First-principles data

Task: estimate the PBEsol result for Bi substituting for Te (Bi_Te) in zinc telluride in P6422, no. 181 (1 in 12).
Answer: cell parameter a 4.276 Å, c 9.498 Å, doped-site bond distance d_avg, averaged over the 4 nearest neighbours 2.658 Å and ΔV/V (per-atom volumes) 0.517 %

Q: What does PBE give for SnSi3O8 in Immm?
A: The cell parameter a is 5.688 Å, the lattice parameter b is 6.115 Å and the c is 6.329 Å.

Task: estimate the PBE result for Al substituting for Si (Al_Si) (next to 2 Ge, 3 Si and 5 W) in W3Ge2Si4 in C2/m, no. 12 (1 in 12).
Answer: cell parameter a 8.676 Å, lattice parameter b 3.267 Å, c 9.825 Å, doped-site bond distance d_avg, averaged over the 10 nearest neighbours 2.677 Å and ΔV/V (per-atom volumes) 0.538 %

Q: What does PBE give for VTiGe4 in F222, no. 22?
A: The cell parameter a is 4.984 Å, the lattice parameter b is 8.551 Å, the c is 8.730 Å, the density ρ is 6.951 g cm⁻³, the average nearest-neighbor distance ⟨dNN⟩ is 2.610 Å and the shortest interatomic distance d_min is 2.607 Å.

Q: What does PBE give for Cd2HgSeTe2 in Imm2?
A: The cell parameter a is 4.605 Å, the lattice parameter b is 4.614 Å, the c is 19.36 Å, the density ρ is 6.133 g cm⁻³, the average nearest-neighbor distance ⟨dNN⟩ is 2.791 Å and the shortest interatomic distance d_min is 2.718 Å.

Q: What does PBEsol give for Zn substituting for Au (Zn_Au) in Sn2In2Au in Aea2, no. 41 (16.7% Zn)?
A: The cell parameter a is 6.387 Å, the lattice parameter b is 6.472 Å, the c is 11.81 Å, the doped-site bond distance d_avg, averaged over the 8 nearest neighbours is 2.838 Å and the ΔV/V (per-atom volumes) is -0.023 %.

Task: estimate the PBE result for GaB2P3 in Cmc21, no. 36.
Answer: cell parameter a 3.384 Å, lattice parameter b 18.07 Å and c 5.656 Å

Task: estimate the PBEsol result for Ga substituting for Mn (Ga_Mn) in L12 MnNi3 (1 in 8).
Answer: cell parameter a 3.508 Å, doped-site bond distance d_avg, averaged over the 12 nearest neighbours 2.489 Å and ΔV/V (per-atom volumes) 0.312 %